Simulation summary

## a free-standing (0001) film of 6 cation layers cut from wurtzite (P63mc) ZnO, 2×2 cell, with 2 × (Cl⁻ added on the positive face and H⁺ added on the negative face) per 36 Å² cell
r2SCAN+rVV10 results
remark: not checked against measurements
interlayer relaxation between cation layers 1 and 2 relative to the bulk (numbered from the positive polar surface): 1.2 %
interlayer relaxation between cation layers 2 and 3 relative to the bulk (numbered from the positive polar surface): 0.2 %
interlayer relaxation between cation layers 3 and 4 relative to the bulk (numbered from the positive polar surface): 0.4 %
interlayer relaxation between cation layers 4 and 5 relative to the bulk (numbered from the positive polar surface): 0.3 %
interlayer relaxation between cation layers 5 and 6 relative to the bulk (numbered from the positive polar surface): 0.6 %

## surface reaction Sc(CH$_3$)Br$_2$(ads) + H(ads) → ScBr$_2$(ads) + CH$_4$(ads) on Al/Sc-terminated Al$_3$Sc(111)
rev-vdW-DF2 results
remark: this method puts whole depositions too far uphill
surface reaction energy ΔE, each adsorbate in its own cell: 0.08 eV

## polar Pca2₁ ZrO$_2$ containing Sc on 18.8% of cation sites together with compensating O-site vacancies on 4.69% of O sites, stress-free, one Zr$_{26}$Sc$_6$O$_{61}$ SQS, most favourable unconstrained ferroelectric reversal path identified in a cell of 32 f.u.
r2SCAN+rVV10 results
remark: a more distorted form of the stress-free polar phase is lower
transition-state cell volume normalised by the number of cation sites: 33.58 Å^3
calculated bandgap energy (at the transition state): 3.85 eV

## a free-standing (10-10) film of 6 cation layers cut from wurtzite (P63mc) GaN, in-plane lattice relaxed, with areas as cut, bare
one-shot HSE06 on r2SCAN+rVV10 orbitals and geometries results
remark: not checked against measurements; the k-mesh can miss a band edge
average bulk-based EA of the two surfaces: 3.43 eV

## dissociation of GeCl$_3$I into GeCl$_3$ and I in the gas phase
PBE0-D3(BJ)//ωB97X-D3(BJ) results
remark: not checked against measurements
0 K bond dissociation energy: 2.51 eV

## gaseous MnS2, name: manganese disulfide
binary-encounter-Bethe (BEB) theory on Hartree-Fock orbitals with an ωB97M-V threshold results
remark: not checked against measurements; its ionization threshold is unsure; Hartree-Fock's electronic state may differ from DFT's; spin-contaminated
10 eV total electron ionisation (EI) cross-section: 0.138 Å²
12 eV total electron ionisation (EI) cross-section: 0.945 Å²
15 eV total electron ionisation (EI) cross-section: 2.84 Å²
20 eV total electron ionisation (EI) cross-section: 5.37 Å²
30 eV total electron ionisation (EI) cross-section: 8.38 Å²
50 eV total electron ionisation (EI) cross-section: 10.4 Å²

## cubic cadmium(II) sulfide (CdS) [F-43m, no. 216], shifted (110) antiphase boundary, laterally translated relative to the ideal structure, repeat distance of 30 Å
r²SCAN results
remark: not checked against measurements; a shift away from the gap comes only from the repetition
calculated bandgap narrowing: 0.058 eV
VBM shift relative to the perfect crystal: 0.105 eV
conduction band offset relative to the perfect crystal (positive upward): 0.047 eV

## bare (010) surface of NiSi (space group Pnma, b < a and b < c), N atom (bonded to 2 N, and to Si of the surface) of intact adsorbed benzotriazole, coverage = 0.89/nm2
r2SCAN on r2SCAN+rVV10 geometries results
remark: the thin slab distorts; the surface is metastable, as it has a lower form
Q$_{Bader}$ of N (ground state): -0.66 e
N Bader charge (core-hole state, incl. hole charge): -0.67 e
ΔN$_{Bader}$ of the adsorbate (core-hole state minus ground state, overestimates charge transfer): 0.64